Computed values

When CsNbO3 (cesium metaniobate) in No. 14 (at 600 K) is calculated with DFT-r2SCAN, the κ_lat is 0.67 W m⁻¹ K⁻¹, the monoisotopic lattice thermal conductivity is 0.67 W m⁻¹ K⁻¹, the κ_L at 100 nm grain size is 0.66 W m⁻¹ K⁻¹, the phonon thermal diffusivity is 0.33 mm²/s, the isochoric heat capacity Cv is 2.04 MJ/(m³ K) and the heat-capacity-weighted anharmonic linewidth-to-frequency ratio in percent is 7.5.

We ran DFT-r2SCAN on ordered Sn0.5Ge0.5O2 in No. 109 (at 300 K) and found that its κ_lat (a axis) is 14 W m⁻¹ K⁻¹, its κ_lat (b axis) is 14 W m⁻¹ K⁻¹ and its κ_L along c is 24 W m⁻¹ K⁻¹.